First-principles data

Task: estimate the SCAN result for anti-CdI2-type Ti₂O ((0001)-plane biaxial strain: -4.5%, cell clamped out of plane).
Answer: calculated band-gap energy 0.00 eV

Task: estimate the DFT (LDA) result for rhombohedral Co₂Cu₃ (R3̄m) ((0001)-plane biaxial strain: +3%, cell clamped out of plane).
Answer: calculated band-gap energy 0.00 eV

Task: estimate the GW (G0W0 from PBE) result for SnSi3C4 (P-43m) (-1.6% uniaxial strain along [111]).
Answer: calculated band-gap energy 2.36 eV

Task: estimate the DFT-PBEsol result for tetragonal MnAuSb (P4/nmm) (fixed LiAuSb cell).
Answer: calculated band-gap energy 0.00 eV

Q: What does DFT-PBE give for rhombohedral Sn₅S₃Te₂ (R3̄m)?
A: The calculated band-gap energy is 0.00 eV.

Task: estimate the PBE+SOC result for trigonal Sn₇Ge₃Si₂ (P3m1).
Answer: calculated band-gap energy 0.00 eV

Task: estimate the HSE06+D3(BJ) result for B-Nb₂O₅ (ε_[010] = +0.8%, uniaxial).
Answer: calculated band-gap energy 4.05 eV
Experimentally, unstrained Nb2O5 (amorphous) has a band gap of 3.4 eV.

Q: What does PBE+D3(BJ) give for monoclinic InTaCl₈ (P2)?
A: The calculated band-gap energy is 2.57 eV.